| compound | space group | case | method | largest on-site spin moment [μB] | experimental value |
|---|---|---|---|---|---|
| GdTlW2O8 | C2/c | - | PBE+U | 6.840 | - |
| BaCoSnS4 | I-4 | cell parameters taken from BaCoSnSe4 | GGA-PBE | 2.262 | - |
| LiVF3 | R-3 | - | mBJ | 2.715 | - |
| ScFe6Ga6 | Immm | - | GGA-PBE | 1.940 | - |
| MnBiS2Cl | C2/m | +3% biaxial strain in the (001) plane | PBE+U | 4.557 | - |
| FeTa2O6 | P42/mnm | spins ferromagnetic | HSE | 3.498 | FeTa2O6 (P42/mnm): ordered moment = 4.08 μB (for Fe) |
| Gd3Co3C | Fd-3m | - | PBE+U | 7.040 | - |
| EuCdGeSe4 | Ama2 | - | PBE+U | 6.740 | - |